Calculations on an O atom (of a hydroxyl; neighbours Ga at 1.88 Å (which has 5 O), Ga at 1.88 Å (4 O); H at 0.971 Å; 0.97 Å from the defect) at interstitial H (charge +1; as a hydroxyl; nearest metals Ga at 2.4 Å, Ga at 2.5 Å, Ga at 2.7 Å, Ga at 2.7 Å and In at 3.5 Å) in amorphous In-Ga-O with In:Ga = 1:5 with HSE06 ΔSCF on r2SCAN geometries (remark: a learned potential made the glass; includes a lasting rearrangement of the glass; without the cell's charged background, about 0.2 eV higher per unit of positive charge) yield a XPS chemical shift ΔEb of the O 1s level relative to its mean in the defect-free film of 2.01 eV.
With LAK ΔSCF on r2SCAN geometries, we obtain for an O atom (neighbours Zn at 1.98 Å (which has 4 O), In at 2.17 Å (5 O), In at 2.21 Å (6 O), In at 2.32 Å (6 O); 2.87 Å from the defect) at interstitial H (charge -1; as H on metal; nearest metals In at 1.8 Å, Zn at 2.2 Å, Zn at 2.5 Å, In at 2.7 Å and In at 3.0 Å) in amorphous In-Zn oxide (In:Zn = 2:1) (remark: not checked against measurements; a learned potential made the glass; usually not the lowest form at this charge; includes a lasting rearrangement of the glass; without the cell's charged background, about 0.2 eV higher per unit of positive charge) a XPS chemical shift ΔEb of the O 1s level relative to its mean in the defect-free film of -0.03 eV.
With LAK ΔSCF on r2SCAN geometries, we obtain for an O atom (of a hydroxyl; neighbours In at 2.14 Å (which has 5 O), In at 2.27 Å (6 O), In at 2.42 Å (6 O); H at 1.015 Å; 1.02 Å from the defect) at interstitial H (charge +1; as a hydroxyl; nearest metals In at 2.5 Å, In at 2.6 Å, In at 2.7 Å, In at 2.8 Å and In at 2.9 Å) in amorphous In2O3 (remark: a learned potential made the glass; without the cell's charged background, about 0.2 eV higher per unit of positive charge) a XPS chemical shift ΔEb of the O 1s level relative to its mean in the defect-free film of 1.83 eV.
Calculations on an O atom (bonded to H and C, and to La of the surface; donating an H bond to O) of intact adsorbed HCOOH on hydroxylated (0001) surface of hexagonal La2O3 with 10.0 OH groups per nm² (0.83 nm⁻² coverage) with HSE06 ΔSCF on r2SCAN+rVV10 geometries (remark: its lab check passed, but had no case like this; one of several forms of this termination; the surface is metastable, as it has a lower form; the substrate's O line converged slowly; at best metastable, as a reacted form is lower; a bond of the surface opens; a little less sure, as it converged slowly) yield an EB(O 1s) − EB(substrate O 1s) of 3.98 eV.
With HSE06 ΔSCF on r2SCAN geometries, we obtain for an O atom (neighbours Ga at 1.83 Å (which has 4 O), Zn at 1.94 Å (4 O), In at 2.35 Å (6 O), In at 2.50 Å (6 O); 2.53 Å from the defect) at an O vacancy (charge +2; the missing O was bonded to 2 In and 1 Ga; nearest metals Ga at 2.3 Å, In at 2.5 Å, In at 2.6 Å, Zn at 2.9 Å and In at 3.1 Å) in amorphous In-Ga-Zn oxide (In:Ga:Zn = 3:2:1) (remark: not checked against measurements; a learned potential made the glass; without the cell's charged background, about 0.2 eV higher per unit of positive charge) a XPS chemical shift ΔEb of the O 1s level relative to its mean in the defect-free film of 0.34 eV.
Calculations on an O atom (of a hydroxyl; neighbours Ga at 1.84 Å (which has 4 O), Zn at 2.05 Å (4 O); H at 0.981 Å; 0.98 Å from the defect) at interstitial H (charge +1; as a hydroxyl; nearest metals Ga at 2.4 Å, Zn at 2.5 Å, Ga at 3.1 Å, Ga at 3.2 Å and Ga at 3.3 Å) in amorphous indium gallium zinc oxide with an atomic ratio of In:Ga:Zn = 1:4:1 with r2SCAN ΔSCF (remark: a learned potential made the glass; includes a lasting rearrangement of the glass; without the cell's charged background, about 0.2 eV higher per unit of positive charge) yield a XPS chemical shift ΔEb of the O 1s level relative to its mean in the defect-free film of 1.57 eV.
Calculations on an O atom (in Cl2OS; bonded to S, and to Si of the surface) of reacted SOCl2 (turned into CH3Cl2OS (with CH3 from the slab, on Si)) on (101) surface of α-cristobalite SiO2 bearing 2.4 trimethylsiloxy and 2.4 OH groups per square nanometer (0.61 nm⁻² coverage) with r2SCAN ΔSCF on r2SCAN+rVV10 geometries (remark: not checked against measurements; one of several forms of this termination; other products may be lower) yield an O 1s core-level shift (CLS) from the line of O bound to S in gas-phase SOCl2 of -2.54 eV, an initial-state component of the O 1s binding energy shift with respect to O bound to S in gaseous SOCl2 of -1.37 eV and a final-state contribution to the O 1s core-level shift relative to O bonded to S in gas-phase SOCl2 of -1.17 eV.
Calculations on an O atom (bonded to Ti of the surface; accepting an H bond from N) of reacted O3 (split into HO2 (with H from the slab, on Ti) and O (on Ti)) on fully NH-covered TiN(111), with NH on the N sites that continue the bulk lattice (1.08 nm⁻² coverage) with r2SCAN ΔSCF on r2SCAN+rVV10 geometries (remark: not checked against measurements; an idealized termination; other products may be lower) yield an O 1s XPS BE shift (ref. O bonded to O in O3 gas, adsorbate-free surface WF added) of -10.61 eV, an initial-state contribution to the O 1s core-level shift relative to O bonded to O in gas-phase O3 (work function of the adsorbate-free surface added) of -6.86 eV and a core-hole relaxation part of the work-function-corrected ΔEB(O 1s) w.r.t. O bound to a neighbouring O in gas-phase O3 (adsorbate-free surface's φ added) of -3.75 eV.
Calculations on an O atom (neighbours Zn at 1.91 Å (which has 4 O), In at 2.09 Å (6 O), In at 2.10 Å (6 O)) in amorphous In-Zn-O with In:Zn = 1:2 (non-defective cell, melt-quench realization 5) with LAK ΔSCF on r2SCAN geometries (remark: not checked against measurements; a learned potential made the glass) yield a XPS chemical shift ΔEb of the O 1s level relative to its mean in the defect-free film of -0.32 eV.
Calculations on an O atom (in ClHInO; bonded to H and In, and to Ga of the surface; donating an H bond to O) of the adsorbed product of the step O-InCl2* + H2O → O-InCl(OH)* + HCl (earlier: InCl3 monomer binds at O-H and loses Cl as HCl) on amorphous InGaZnO4 bearing 6.9 OH groups per square nanometer (0.86 nm⁻² coverage) with PBEsol ΔSCF on r2SCAN+rVV10 geometries (remark: not checked against measurements; one small patch, and a learned potential made the glass; the surface is metastable, as it has a lower form; the product may have lower forms) yield an O 1s chemical shift referenced to the oxygen atom bonded to 2 H in the free H2O molecule of -4.08 eV.
Calculations on the C_O-Be_Ga associate in β-Ga2O3 (charge +3, on the Ga site with 6 O at 1.94 to 2.07 Å and the O site with 4 Ga at 1.87 to 2.07 Å, atom: O with 1 C at 1.30 Å and 1 Ga at 1.95 Å, 1.3 Å from the defect) with HSE06 ΔSCF on r2SCAN geometries (remark: such values missed their lab check) yield an O 1s BE shift referenced to the same crystallographic site in the pristine host of 2.97 eV and an O 1s XPS chemical shift vs. the mean of all oxygen sites in the defect-free crystal of 2.74 eV.
Calculations on an O atom (neighbours In at 2.06 Å (which has 5 O), In at 2.09 Å (4 O), In at 2.14 Å (6 O); 3.53 Å from the defect) at an O vacancy (charge +2; the missing O was bonded to 3 In; nearest metals In at 2.5 Å, In at 2.6 Å, In at 2.9 Å, Ga at 3.1 Å and In at 3.2 Å) in amorphous In-Ga-O with In:Ga = 3:1 with r2SCAN ΔSCF (remark: not checked against measurements; a learned potential made the glass; includes a lasting rearrangement of the glass; without the cell's charged background, about 0.2 eV higher per unit of positive charge) yield a XPS chemical shift ΔEb of the O 1s level relative to its mean in the defect-free film of 0.31 eV.